Computed values

[LAK] FeB-type hafnium monosilicide in No. 62, +2% uniaxial strain along [100]: density of states N(E) averaged over approximately EF ± 0.2 eV = 0.204 states/eV per atom
[r²SCAN] Ge₂HfSi₆Ti₂Zr in No. 5: cell length a = 8.792 Å, b-axis length = 8.561 Å, lattice constant c = 4.984 Å, mass per unit volume = 6.013 g/cc, average nearest-neighbor distance = 2.606 Å, lattice parameter β (conventional cell) = 90.12 deg
[r²SCAN] divanadium pentoxide in No. 139, on the lattice of Ta2O5: magnetic moment per atom = 0.00 μB per atom
[GGA-PBEsol] NaCl-type caesium hydride: static relative permittivity = 9.7
[GGA-PBE] Bi₂MgSn in No. 160: mass per unit volume = 6.066 g/cc, average nearest-neighbor distance = 2.902 Å, cell length a = 4.843 Å, lattice constant c = 22.68 Å, avg. NN distance at the Mg site (4 neighbors) = 2.875 Å
[r²SCAN] Ga2AsSb in R3m, +3% uniaxial strain along [0001]: cell length a = 4.157 Å, lattice constant c = 42.17 Å, mass per unit volume = 5.307 g/cc, average nearest-neighbor distance = 2.545 Å, shortest Sb nearest-neighbour distance = 2.605 Å, distance from Sb to its farthest first-shell neighbor = 2.711 Å
[GGA-PBE] Co₃NiSi₄ in No. 146: ΔEf = -0.57 eV atom⁻¹
[GGA-PBEsol] MgO₂Zn in No. 12: cell length a = 5.199 Å, b-axis length = 8.995 Å, lattice constant c = 5.205 Å, mass per unit volume = 5.292 g/cc, average nearest-neighbor distance = 2.104 Å, lattice parameter β (conventional cell) = 109.7 deg
[HSE] Ge₃Si₂Sn in No. 44, +2.4% biaxial strain in the (001) plane: calculated bandgap energy = 0.61 eV
[PET-OMat-S (machine-learned potential)] BaO₆PbSn₂ in No. 38, -0.8% biaxial strain in the (001) plane: V/N = 14.4 Å³/atom
[PET-MAD-S 1.6 (machine-learned potential)] MgZnTe2 in P-4m2 (remark: without LO-TO splitting): highest-frequency Γ mode without LO–TO splitting = 276 1/cm
[RPBE] diindium trioxide in No. 152: effective mass of electrons = 0.13 m0 [expt.: In2O3 (cubic, Ia-3): electron mass = 0.3 m_e]
[GGA-PBE] N₂NiSi in No. 156: DOS at the Fermi level = 0.606 states/eV per atom, Fermi velocity averaged over the Fermi surface = 2.506 10⁵ m/s
[SevenNet-0 (machine-learned potential)] GeMg₂O₆Si in No. 146: shear modulus (VRH average) = 93.73 GPa, VRH Young's modulus = 238.8 GPa, stiffness matrix element C11 = 357.4 GPa, stiffness matrix element C12 = 140.2 GPa, stiffness matrix element C13 = 78.89 GPa, stiffness matrix element C33 = 294.0 GPa
[PBE+D3] rock-salt AgF in Fm-3m: Fermi velocity averaged over the Fermi surface = 2.009 10⁵ m/s
[r²SCAN] AuNiSn₈ in No. 21: V/N = 24.1 Å³/atom
[GGA-PBEsol] Ti3P-type SiTa₃, -1.6% uniaxial strain along [001]: density of states N(E) averaged over approximately EF ± 0.4 eV = 0.603 states/eV per atom, E(ε) − E(0) = 3.450 meV/atom, uniaxial tensile stress (negative in compression) = -3.995 GPa
[GGA-PBEsol] Mo₅N₈W₃ in No. 187, at 8 GPa: density of states N(E) averaged over approximately EF ± 0.4 eV = 0.372 states/eV per atom
[GGA-PBEsol] Co3Pt2Mn in P4/mmm: cell length a = 2.698 Å, lattice constant c = 10.00 Å, mass per unit volume = 14.19 g/cc, average nearest-neighbor distance = 2.490 Å
[r²SCAN] Ca₃MnO₆V in No. 167: calculated band gap on the k-point mesh, which may exceed the true gap (0 if below 0.1 eV) = 0.23 eV
[r²SCAN] LuPO4 in I41/amd, on the lattice of LaPO4 (remark: without LO-TO splitting): highest-frequency Γ mode without LO–TO splitting = 940 1/cm
[GGA-PBE] Co₇Mo₄Ta₂ in No. 160: magnetic moment per atom = 0.05 μB per atom
[LDA] AlIn₅N₆ in No. 157: calculated bandgap energy = 0.38 eV
[GGA-PBEsol] half-Heusler AuMgSn in No. 216: density of states N(E) averaged over approximately EF ± 0.2 eV = 0.338 states/eV per atom, Fermi velocity averaged over the Fermi surface = 10.21 10⁵ m/s, shear modulus (VRH average) = 31.02 GPa, VRH Young's modulus = 81.79 GPa, stiffness matrix element C11 = 109.4 GPa, stiffness matrix element C12 = 57.85 GPa
[GGA-PBEsol] Nb₃Zr in No. 10: V/N = 18.5 Å³/atom
[PET-OMat-S (machine-learned potential)] HfNbC2 in C2/c: shear modulus (VRH average) = 175.8 GPa, VRH Young's modulus = 429.5 GPa, maximum zone-centre vibrational frequency of the computational cell = 648.0 1/cm, energy relative to the Pmmn ordering = -1.528 meV/atom
[PET-OMat-S (machine-learned potential)] B₂CoFe₃ in No. 42, +0.8% biaxial strain in the (010) plane: V/N = 9.0 Å³/atom
[r2SCAN+D4] MgO₅Zn₄ in No. 12, +1.5% uniaxial strain along [001] (remark: doubtful): harmonic mean of the directional hole effective masses = 0.895 m0
[PET-OMAD-S (machine-learned potential)] GeN₈SiSn₄ in No. 6: ΔEf = -0.05 eV atom⁻¹
[GGA-PBEsol] YScInN3 in Imm2 (remark: doubtful): harmonic mean of the directional hole effective masses = 0.649 m0
[r²SCAN] Ca4PBiO in I4mm: effective mass of electrons = 0.28 m0
[GGA-PBE] NbO₄Ti in No. 119, +1.2% biaxial strain in the (001) plane: density of states N(E) averaged over approximately EF ± 0.2 eV = 0.581 states/eV per atom, spin polarization around the Fermi energy = 67.02 %, maximum local spin moment = 0.438 μB, E(ε) − E(0) = 2.954 meV/atom, mean biaxial stress (tension positive) = 3.261 GPa